Simulation summary

At the PBEsol level, Pt3Bi4Te2 (P21) shows a shear modulus of 36 GPa and an E-modulus of 96 GPa. At the r2SCAN level, Ba2Mn2As2O (C2/m) shows a shear modulus of 33 GPa and an E-modulus of 83 GPa. According to r2SCAN, Y2Zr2N3 (C2/m) has a shear modulus of 105 GPa and an E-modulus of 259 GPa. At the r2SCAN level, ZnTeO4 (P21/c) shows a shear modulus of 81 GPa and an E-modulus of 204 GPa. At the r2SCAN level, Dion–Jacobson CsBa2Nb3O10 shows a shear modulus of 51 GPa and an E-modulus of 129 GPa. At the r2SCAN level, RuRh (P-3m1) shows a shear modulus of 144 GPa and an E-modulus of 372 GPa. According to r²SCAN+rVV10, Zn2BeO3 (Imm2) has a shear modulus of 64 GPa and an E-modulus of 172 GPa. At the r2SCAN level, Ca2VPt7P3 (I-4m2) shows a shear modulus of 57 GPa and an E-modulus of 154 GPa. At the r²SCAN+rVV10 level, Ag12HgS6 (R-3) shows a shear modulus of 12 GPa and an E-modulus of 34 GPa. According to r2SCAN, Ti8N5 (C2/m) has a shear modulus of 123 GPa and an E-modulus of 307 GPa. At the r2SCAN level, ScTaC2 (R-3m) shows a shear modulus of 189 GPa and an E-modulus of 450 GPa. According to r2SCAN, Sm3WO7 (C2221) has a shear modulus of 67 GPa and an E-modulus of 170 GPa.